Calculated properties

At the PBEsol ΔSCF on r2SCAN+rVV10 geometries level, a surface Zr atom (bonded to 6 O, and to O and C of the adsorbate; 0.9 Å below the adsorbate-free surface's top heavy atom) beside intact adsorbed CO2 on clean monoclinic ZrO₂(-111) surface (coverage 0.75 per nm²) (remark: its lab check passed, but had no case like this; less sure for a transition metal in a compound) shows a core-level Zr 3d5/2 binding-energy shift (relative to the substrate's own line) of 0.22 eV.